{"compound": "WMn2Ni", "space_group": "P4/mmm", "method": "DFT (PBEsol)", "energy of formation [eV/atom]": -0.02}